| Formula | Case | Functional | Remark | Result |
|---|---|---|---|---|
| third transition state in the aqueous cleavage of the Nb-O bond of NbO(OH)2-ONbO(OH)2 (a cluster model of Nb2O5) by H2O2 (keeping its O-O bond) | 3 further explicit waters, etchant at 1 mol/L, a path on which the metal first binds the new group; at this point: Nb-O forms and H transfer | ωB97M-V/SMD//B3LYP-D4 | - | Wiberg bond index of the Nb–O bond to the leaving group 0.17; IAO-derived charge of the niobium center 1.81 e; IAO charge on the leaving O -0.81 e |
| the reaction CH3C(CH2)CH3* → CH3C(CH2)CH2* + H* on Si-terminated tetragonal WSi2(112) | - | harmonic transition-state theory on optB88-vdW//rev-vdW-DF2 | the same calculation in rev-vdW-DF2 missed its lab check on barriers | base-10 logarithm of the forward reaction rate constant in s⁻¹ at 200 °C 8.2; base-10 logarithm of the forward reaction rate constant in s⁻¹ at 300 °C 9.2; base-10 logarithm of the forward reaction rate constant in s⁻¹ at 400 °C 9.9; log10 of the reverse rate coefficient in s⁻¹ per surface site at 300 °C, for unit coverages of the reacting species 5.5; log10 of the reactive sticking coefficient at 300 °C 0.0 |
| HfO2/SiO2 bilayer on (001)-oriented Si0.75Ge0.25 epitaxially strained to the Si lattice | O atom (bonded to 2 Si at 1.64 to 1.68 Å with an angle of 143°; 5.7 Å from the defect's centre; 0.1 Å into the Si0.75Ge0.25 from the Si0.75Ge0.25/SiO2 interface at the channel's upper face) at interstitial H (charge -1; 1.4 Å into the amorphous SiO2 from the Si0.75Ge0.25/SiO2 interface at the channel's upper face) in a stack | HSE06 ΔSCF | atoms' shifts narrowly missed their lab check; one small model of the interface; the alloy is an ordered stand-in; includes this model's interface dipole | O 1s XPS chemical shift from the mean line inside the amorphous SiO2 on the top face of the channel in the defect-free stack -1.41 eV |
| removal of one neutral fluorine atom from gaseous PtOF2⁻ to leave PtOF⁻ | - | ωB97M-V//ωB97X-D3(BJ) | not checked against measurements | dissociation energy (T = 0 K) 2.93 eV |